First-principles data

* Mo(110) (clean) vs. a-SiO2 (4.1 OH nm⁻²), initial uptake of MoO2Cl2 after the inhibitor hexamethyldisilazane (100 Pa; a layer with a one-molecule gap in each cell wherever it stays), precursor at 10 Pa: transition-state theory on rev-vdW-DF2//r²SCAN+rVV10 (no better than guessing on published processes) (remark: this method missed its lab check on sticking probabilities; first steps on ideal surfaces, not a film's selectivity; one patch of a glass that a learned potential made; the reference surface relaxed to a lower form; the slab has a lower form; this approach missed its lab check on selectivity) decadic logarithm of the uptake rate ratio r(Mo(110))/r(SiO2) at 250 °C 7.5